ZnAgPO4 [No. 82] was studied in SevenNet-l3i5 (machine-learned potential), where its elastic constant C44 equals 20.77 GPa, its Poisson's ratio (Hill average) equals 0.387, its longitudinal speed of sound in a polycrystal equals 4.686 km/s, its transverse speed of sound in a polycrystal equals 2.012 km/s and its elastic Debye temperature equals 275.3 K.
Molybdenum substituting for niobium (Mo_Nb) in NbSc2LiO6 [No. 146] (1 in 4) was studied in BEEF-vdW, where its net spin moment of the cell equals 0.998 μB.
Within PBEsol, a (11-20)-oriented surface of ordered In0.5Ga0.5P [No. 166] (9.9 Å film) is found to have a calculated smallest direct gap of 0.767 eV. Experimentally, bulk In0.5Ga0.5P (alloy, F-43m) has a band gap of 1.9 eV (298 K, direct, random alloy (disordered Ga/In)).
The neutral hydrogen interstitial (H_i) in orthorhombic MnCu2GeS4 (32-atom cell) was studied in HSE06, where its calculated widest gap near the Fermi level equals 1.609 eV, its calculated gap between filled and empty levels equals 1.609 eV, its net spin moment of the cell equals 19 μB and its largest spin moment on one atom equals 4.436 μB. As measured, undoped MnCu2GeS4 (Pmn21) has a band gap of 1.9 eV.
Rhodium substituting for silicon (Rh_Si) in Heusler-type Mn3Si (25% Rh) was studied in PBEsol, where its density of states within about 0.4 eV of the Fermi level equals 1.180 states/eV per atom, its spin polarisation near the Fermi level equals 41.24 %, its net spin moment of the cell equals 3.907 μB and its largest spin moment on one atom equals 2.042 μB.
The (010) surface of V3S4 [C2/m] (4.8 Å film) was studied in HSE06 (remark: not the ground state; doubtful), where its largest spin moment on one atom equals 2.259 μB.
Within PBEsol, CoMgIn3 [Pm-3m] is found to have a density of states within about 0.4 eV of the Fermi level of 0.508 states/eV per atom, a highest zone-centre vibration of the computed cell of 296.4 cm⁻¹, a shear modulus (Hill average) of 14.19 GPa, a Young's modulus (Hill average) of 39.27 GPa, an elastic constant C11 of 143.5 GPa and an elastic constant C12 of 12.80 GPa.
Within PBEsol, copper substituting for gold (Cu_Au) (site 1 of 3) in AgAu5Pd2 [No. 55] (1 in 20) is found to have a density of states within about 0.4 eV of the Fermi level of 0.365 states/eV per atom.
A neutral beryllium vacancy (V_Be) in zincblende BePo [No. 216] (32-atom cell, Be-rich) was studied in r2SCAN+D3(BJ)-ATM, where its formation energy equals 1.3 eV.
Within DD-RSH-CAM, CuI2O6 [No. 11] (remark: doubtful) is found to have a calculated widest gap near the Fermi level of 5.340 eV.
Ni5PdPtFe [No. 123] was studied in r2SCAN, where its density of states within about 0.4 eV of the Fermi level equals 0.887 states/eV per atom, its spin polarisation near the Fermi level equals -59.69 % and its largest spin moment on one atom equals 3.195 μB.
Within TM, sulfur substituting for tellurium (S_Te) (site 2 of 2) in ordered BaSe0.25Te0.75 [No. 47] (1 in 12) (remark: doubtful: it includes the strain energy of another functional's geometry) is found to have a substitution energy of -0.6 eV.
A (110)-oriented surface of RhMo [No. 123] (7.7 Å film) was studied in HSE06 (remark: doubtful: it includes the strain energy of another functional's geometry), where its surface energy equals 3.1 J/m².
Within r2SCAN+SOC, Pd3Ta [No. 59] is found to have a density of states within about 0.2 eV of the Fermi level of 0.482 states/eV per atom.
A neutral Te-on-Sn antisite (site 3 of 3) in ZrSn3S7Te [P3m1] (36-atom cell) was studied in r2SCAN+rVV10, where its density of states within about 0.4 eV of the Fermi level equals 0.186 states/eV per atom.
Within PBEsol, Ge substituting for Al (site 2 of 2) in ScAl2GaO6 [R3] (1 in 8) is found to have a substitution energy of 5.5 eV.
Within LDA, V2CS2 [No. 164] (remark: doubtful: it includes the strain energy of another functional's geometry) is found to have a formation energy of -0.9 eV per atom.
Within r2SCAN+rVV10, Ga3Cu3Se2Te4 [No. 9] is found to have a calculated widest gap near the Fermi level of 0.497 eV and a calculated gap between filled and empty levels of 0.497 eV.
Within PBEsol, Sn substituting for Cr (site 1 of 2) in CaCr2HfO6 [R3] (1 in 8) is found to have a net spin moment of the cell of 4 μB and a largest spin moment on one atom of 2.562 μB.
Within r2SCAN, ordered Rb2Te0.5S0.5Se2 [No. 8] is found to have a hole mass (harmonic mean over directions) of 2.090 m_e, a shear modulus (Hill average) of 8.44 GPa, a Young's modulus (Hill average) of 21.32 GPa, an energy of mixing from Rb2TeSe2 and Rb2SSe2 in the Cmc21 structure of 2.614 meV/atom, a Poisson's ratio (Hill average) of 0.263 and a longitudinal speed of sound in a polycrystal of 2.606 km/s.
The (10-11) surface of Ti2N [P-31m] (9.7 Å film) was studied in r2SCAN, where its density of states within about 0.2 eV of the Fermi level equals 0.841 states/eV per atom.
The neutral hydrogen interstitial (H_i) in HgTl2SiSe4 [No. 121] (32-atom cell, from the pure elements) was studied in HSE06 (remark: doubtful: it includes the strain energy of another functional's geometry), where its formation energy equals 1.4 eV.
HfS2Cl2 [No. 12] was studied in r2SCAN+D3(BJ), where its calculated smallest direct gap equals 1.891 eV.
A neutral zirconium vacancy (V_Zr) in ordered Zr0.2Ti0.8Fe [No. 123] (40-atom cell, from the pure elements) was studied in PBEsol (remark: doubtful), where its formation energy equals 3.1 eV.